We ran r2SCAN-L on VW₃B₈ (P6/mmm, no. 191) and found that its average DOS within approximately ±0.4 eV of the Fermi level is 0.493 states/eV per atom.